First-principles data

crystal & space group & case & theory & remark & ²⁹Si A-tensor principal component of least magnitude [MHz] & ²⁹Si A-tensor principal component of second-largest magnitude [MHz] & ²⁹Si principal hyperfine coupling constant of largest magnitude [MHz] \\
\hline
4H-SiC & P6_3mc, #186 & (Ga_Si + H_i) complex, 4H polytype, charge -1, spin 1/2, on the quasi-cubic site of Si, about Cs symmetry, nucleus: Si with 4 C at 1.85 to 1.90 Å, 3.9 Å from the atom with the most spin, mean of 2 alike & hybrid DFT (HSE06) & this charge is never the stable one; the isotropic part lacks core polarization & -28.7 & -28.9 & -40.9 \\
diamond cubic Si & Fd-3m & Se on Si's site next to Sn on Si's site, charge +1, spin 1/2, about C3v symmetry, nucleus: Si with 4 Si at 2.35 to 2.36 Å, 3.87 Å from the atom with the most spin, mean of 3 alike & hybrid DFT (HSE06) & probably depends on the cell's size; the isotropic part lacks core polarization & -7.09 & -7.32 & -8.97 \\